First-principles data

r2SCAN meta-GGA predicts that LaY2ScP4 in P2/m has a near-Fermi-level density of states (DOS, window half-width ≈ 0.4 eV) of 0.096 states/eV per atom. OFR2 predicts that MoZrSeTe3 in P3m1 has a near-Fermi-level density of states (DOS, window half-width ≈ 0.4 eV) of 0.315 states/eV per atom. r2SCAN-L gives HfSn3S6Te2 in P3m1 a near-Fermi-level density of states (DOS, window half-width ≈ 0.4 eV) of 0.187 states/eV per atom. HSE06 hybrid DFT predicts that Au3Zn8 in C2/m has a near-Fermi-level density of states (DOS, window half-width ≈ 0.4 eV) of 0.181 states/eV per atom. rSCAN predicts that tantalum(IV) selenide in P21/c has a near-Fermi-level density of states (DOS, window half-width ≈ 0.4 eV) of 0.375 states/eV per atom. MS-PBEl predicts that NbVNi12In2 in I4/mmm has a near-Fermi-level density of states (DOS, window half-width ≈ 0.4 eV) of 0.602 states/eV per atom. rev-vdW-DF2 gives ZrV3S5Te3 in P3m1 a near-Fermi-level density of states (DOS, window half-width ≈ 0.4 eV) of 0.695 states/eV per atom, a spin polarisation near the Fermi level of -14.05 % and a maximum spin magnetic moment on a single atom of 0.687 μ_B. r2SCAN meta-GGA predicts that Mn2C in Pnnm (parallel spins) (remark: doubtful) has a near-Fermi-level density of states (DOS, window half-width ≈ 0.4 eV) of 0.426 states/eV per atom, a spin polarisation near the Fermi level of -17.82 % and a maximum spin magnetic moment on a single atom of 2.553 μ_B. DFT (PBEsol) gives Pd6CoNi2Sn3 in C2/m a near-Fermi-level density of states (DOS, window half-width ≈ 0.4 eV) of 0.696 states/eV per atom, a spin polarisation near the Fermi level of -40.34 % and a maximum spin magnetic moment on a single atom of 1.284 μ_B. r2SCAN meta-GGA gives Sr2N2S in C2/c a near-Fermi-level density of states (DOS, window half-width ≈ 0.4 eV) of 0.589 states/eV per atom. SCAN+rVV10 gives Sr2YO3 in P-3m1 (P-3m1 site ordering, fraction of unlike pairs = 17%) a near-Fermi-level density of states (DOS, window half-width ≈ 0.4 eV) of 0.188 states/eV per atom. HSE06 hybrid DFT predicts that Mo3IrPtAl3 in P3 (P3 order with 50% unlike pairs) has a near-Fermi-level density of states (DOS, window half-width ≈ 0.4 eV) of 0.603 states/eV per atom. TPSS predicts that WPd9Au2 in I4/mmm (remark: doubtful) has a near-Fermi-level density of states (DOS, window half-width ≈ 0.4 eV) of 0.908 states/eV per atom. v2-sregTM gives Ir2Rh4Al3Ga3 in Pmmm (+2.4% uniaxial strain along [100]) (remark: doubtful: the average over energy may be far from the value at the Fermi level itself, and can even change the other way) a near-Fermi-level density of states (DOS, window half-width ≈ 0.4 eV) of 0.334 states/eV per atom. HSE12 gives NbW3Se7Te in P3m1 (under uniaxial strain of +1.5% in the [1-100] direction) a near-Fermi-level density of states (DOS, window half-width ≈ 0.4 eV) of 0.178 states/eV per atom. DFT (PBEsol) gives MnCo2Pt8 in C2/m (on the lattice of MnCo2Ni8) a near-Fermi-level density of states (DOS, window half-width ≈ 0.4 eV) of 1.082 states/eV per atom, a spin polarisation near the Fermi level of 7.62 % and a maximum spin magnetic moment on a single atom of 1.708 μ_B. MS1 gives Cu2GeTe3 in Cc a near-Fermi-level density of states (DOS, window half-width ≈ 0.4 eV) of 0.210 states/eV per atom. MS-B86bl predicts that ordered Pt2AgIn0.5Ga0.5 in P4/mmm ((001) plane strained biaxially by +2%) has a near-Fermi-level density of states (DOS, window half-width ≈ 0.4 eV) of 0.290 states/eV per atom. vdW-DF3-opt1 predicts that NiCu10Al3 in P3m1 (4 GPa) (remark: doubtful) has a near-Fermi-level density of states (DOS, window half-width ≈ 0.4 eV) of 0.398 states/eV per atom. WC predicts that ordered Ta0.5Nb0.5Zn2Tl in P4/mmm (+1% equibiaxial strain in (110), other strain components zero) has a near-Fermi-level density of states (DOS, window half-width ≈ 0.4 eV) of 0.327 states/eV per atom. SOGGA predicts that IrCo3Ni in Imm2 ((010) plane strained biaxially by -1%) has a near-Fermi-level density of states (DOS, window half-width ≈ 0.4 eV) of 1.307 states/eV per atom and a maximum spin magnetic moment on a single atom of 1.628 μ_B. mBEEF predicts that CoNi5S8 in F-43m has a near-Fermi-level density of states (DOS, window half-width ≈ 0.4 eV) of 0.512 states/eV per atom. r2SCAN+rVV10 predicts that GeIn4STe6 in P-3m1 ((0001) plane strained biaxially by -1%) has a near-Fermi-level density of states (DOS, window half-width ≈ 0.4 eV) of 0.257 states/eV per atom, a strain energy of 1.716 meV atom⁻¹ and an average in-plane normal stress (+ tensile, − compressive) of -0.891 GPa. DFT (PBEsol) gives TaCr3S8 in R-3m (120° spin structure) a near-Fermi-level density of states (DOS, window half-width ≈ 0.4 eV) of 0.610 states/eV per atom, a maximum spin magnetic moment on a single atom of 2.187 μ_B and a ΔE relative to the FM-initialised state of 51.35 meV per Cr atom. DFT (PBEsol) predicts that Ag5BiO5 in C2/m (+1.6% equibiaxial strain in (001), other strain components zero) has a near-Fermi-level density of states (DOS, window half-width ≈ 0.4 eV) of 0.356 states/eV per atom, a strain energy of 4.317 meV atom⁻¹ and an average in-plane normal stress (+ tensile, − compressive) of 3.256 GPa. DFT (PBEsol) predicts that Hf2TiPd2Ni2P4 in Pm (at 8 GPa) has a near-Fermi-level density of states (DOS, window half-width ≈ 0.4 eV) of 0.315 states/eV per atom. EV93 gives La6GeTe3S2 in C2/m (+1.2% uniaxial strain along [010]) a near-Fermi-level density of states (DOS, window half-width ≈ 0.4 eV) of 0.513 states/eV per atom. r2SCAN meta-GGA predicts that WPd3 in Pm-3m has a near-Fermi-level density of states (DOS, window half-width ≈ 0.4 eV) of 1.355 states/eV per atom. optB88-vdW gives Th3P4-type La3Te4 (+2% axial strain along [110] at fixed cross-section) (remark: doubtful: the result may owe much to the strain of another method's geometry) a near-Fermi-level density of states (DOS, window half-width ≈ 0.4 eV) of 0.941 states/eV per atom. r2SCAN+SOC predicts that La4Bi3Te in P2/c has a near-Fermi-level density of states (DOS, window half-width ≈ 0.4 eV) of 0.364 states/eV per atom. DFT (PBEsol) predicts that TiCoSi in Pnma (under uniaxial strain of +1% in the [100] direction) has a near-Fermi-level density of states (DOS, window half-width ≈ 0.4 eV) of 0.764 states/eV per atom, a strain energy of 0.797 meV atom⁻¹ and an applied uniaxial stress (σ > 0 for tension) of 2.355 GPa. vdW-DF gives Ca4PtAg in C2/c a near-Fermi-level density of states (DOS, window half-width ≈ 0.4 eV) of 0.634 states/eV per atom.